Calculations on the (100) facet of BaZn2AsSb in P4/nmm (9.7 Å film) with HSE06 hybrid DFT yield a calculated bandgap energy of 0.00 eV.
With r2SCAN meta-GGA, we obtain for a (110)-oriented film of PtAu3 (about 8 Å thick ({100} on the underlying cubic axes)) a calculated bandgap energy of 0.00 eV.
Calculations on the (10-11) facet of CaPt6B2 in P6/mmm (10.8 Å film) with HSE06 hybrid DFT yield a calculated bandgap energy of 0.00 eV.
Calculations on FePtPdNi in I-4m2 with HSE06 hybrid DFT yield a calculated bandgap energy of 0.00 eV.
Calculations on Ag8SbP2 in C2/m with DFT-LDA yield a calculated bandgap energy of 0.00 eV.
With TPSS, we obtain for IrNi2Pd3 in Amm2 a calculated bandgap energy of 0.00 eV.
With HSE12s, we obtain for the (001) facet of FePdNi3 in P-1 (10.7 Å film) a calculated bandgap energy of 0.00 eV.
Calculations on the (110) facet of NbVMo2 in Fm-3m (8.8 Å film) with r2SCAN meta-GGA yield a calculated bandgap energy of 0.00 eV.
Calculations on ordered In0.75Ga0.25P0.25As0.75 in Cm with HSEsol yield a calculated bandgap energy of 0.54 eV.
Calculations on Ca2Ru2BC in P4mm with HISS yield a calculated bandgap energy of 0.00 eV.
Calculations on the (001) facet of CaNiSi2 in Cmcm (3.9 Å film) with HSE06 hybrid DFT yield a calculated bandgap energy of 0.00 eV.
Calculations on the (110) facet of WCr in Pm-3m (10.6 Å film) with HSE06 hybrid DFT yield a calculated bandgap energy of 0.00 eV.
With vdW-DF3-opt2, we obtain for the (010) facet of ordered In0.6Ga0.4As0.8Sb0.2 in Cm (4.2 Å film) a calculated bandgap energy of 1.35 eV.
Calculations on the (001) surface of BaCuGa2 in Cmcm (7.1 Å film) with HSE06 hybrid DFT yield a calculated bandgap energy of 0.00 eV.
Calculations on the (100) surface of CsNaTe in P4/nmm (5.2 Å film) with MVS yield a calculated bandgap energy of 2.79 eV.
With AM05, we obtain for NaBC in P-6m2 a calculated bandgap energy of 0.46 eV.